Simulation summary

At the GGA-PBEsol level, a (001) slab of cubic palladium diselenide (9.3 Å film) shows a density of states within about 0.2 eV of the Fermi level of 0.553 states/eV per atom.
At the r²SCAN level, a (0001) slab of iron sesquioxide (R-3c, No. 167) (6.6 Å film) shows a density of states within about 0.2 eV of the Fermi level of 0.556 states/eV per atom, a spin polarisation near the Fermi level of -46.74 % and a largest spin moment on one atom of 3.730 μB.
At the r²SCAN level, a (010) slab of RhCu<sub>5</sub> (C2/m, No. 12) (5.4 Å film) shows a density of states within about 0.2 eV of the Fermi level of 0.565 states/eV per atom.
According to HSE12, a (001) slab of HfCrAl<sub>4</sub> (Pmma, No. 51) (19.7 Å film) has a density of states within about 0.2 eV of the Fermi level of 0.275 states/eV per atom, a spin polarisation near the Fermi level of 12.56 % and a largest spin moment on one atom of 3.782 μB.
According to vdW-DF3-opt2, CrB-type scandium monosilicide (Cmcm, No. 63) has a density of states within about 0.2 eV of the Fermi level of 0.539 states/eV per atom and a mean Fermi velocity of 4.159 10⁵ m/s.
At the r²SCAN level, a (010) slab of La<sub>3</sub>Ru<sub>2</sub>Cu<sub>4</sub> (C2/m, No. 12) (4.2 Å film) shows a density of states within about 0.2 eV of the Fermi level of 0.668 states/eV per atom.
According to GGA-PBEsol, a slab cut parallel to the (100) plane of LaPtAuAl<sub>2</sub> (about 9 Å thick (on the ordered crystal's own axes), with Cd for the outermost Al) has a density of states within about 0.2 eV of the Fermi level of 0.661 states/eV per atom.
According to WC, NbW<sub>2</sub>Mo (Fm-3m, No. 225) has a density of states within about 0.2 eV of the Fermi level of 0.398 states/eV per atom and a mean Fermi velocity of 7.761 10⁵ m/s.
At the BEEF-vdW level, a (001) slab of TaRhSi (Pnma, No. 62) (10.9 Å film) shows a density of states within about 0.2 eV of the Fermi level of 0.647 states/eV per atom.
According to GGA-PBEsol, a (110) slab of SrAu<sub>3</sub>Sn<sub>2</sub> (C2/m, No. 12) (9.2 Å film) has a density of states within about 0.2 eV of the Fermi level of 0.332 states/eV per atom.
At the r2SCAN+rVV10 level, a (001) slab of LaPt<sub>2</sub>Ge (Cmcm, No. 63) (12.5 Å film) shows a density of states within about 0.2 eV of the Fermi level of 0.448 states/eV per atom.
According to r2SCAN+rVV10, Hf2Co2Au (P4/mbm) has a density of states within about 0.2 eV of the Fermi level of 0.901 states/eV per atom.